{"compound": "WCl6", "space_group": "P-31m, No. 162", "method": "hybrid DFT (HSE06)", "computed band-gap energy [eV]": 2.5}
{"compound": "gamma′-Ni3Al", "space_group": "Pm-3m", "system": "-1.6% uniaxial strain along [111]", "method": "hybrid DFT (HSE06)", "computed band-gap energy [eV]": 0.0, "measured": "unstrained Ni3Al (Cu3Au type, Pm-3m): band gap 0 eV (a metal, no gap)"}
{"compound": "OsO2F4", "space_group": "P6_1, No. 169", "system": "+1.5% (0001) biaxial strain, out-of-plane dimension fixed", "method": "DD-RSH-CAM", "computed band-gap energy [eV]": 6.2}
{"compound": "PtCuF4", "space_group": "Immm", "system": "+3% uniaxial strain along [100]", "method": "DFT (PBEsol)", "computed band-gap energy [eV]": 0.0}
{"compound": "C6H10INO2", "space_group": "P-1, No. 2", "system": "at 2 gigapascals", "method": "HSE06+D3(BJ)", "computed band-gap energy [eV]": 5.0}
{"compound": "Ga5Al3Sb8", "space_group": "Amm2, No. 38", "method": "DD-PBE0", "computed band-gap energy [eV]": 0.7}
{"compound": "W3NbS2Se4Te2", "space_group": "P3m1, No. 156", "method": "HSE06+D3(BJ)", "computed band-gap energy [eV]": 0.0}
{"compound": "Sr2In2O2S3", "space_group": "C2/m, No. 12", "method": "DFT-LDA", "computed band-gap energy [eV]": 1.7}
{"compound": "Ce3GeN", "space_group": "Pm-3m, No. 221", "method": "DFT (r2SCAN)", "computed band-gap energy [eV]": 0.0}
{"compound": "Ti2P2O9", "space_group": "P2_1/c, No. 14", "system": "ε_[010] = -0.8%, uniaxial", "method": "hybrid DFT (HSE06)", "computed band-gap energy [eV]": 4.8}
{"compound": "C2N2S3", "space_group": "Pnma, No. 62", "system": "at 6 gigapascals", "method": "GW (G0W0@PBEsol)", "computed band-gap energy [eV]": 3.8}
{"compound": "NaBaTiBiO6", "space_group": "F-43m, No. 216", "system": "under biaxial strain of +1% in the (001) plane", "method": "GW (G0W0@PBE)", "computed band-gap energy [eV]": 2.3}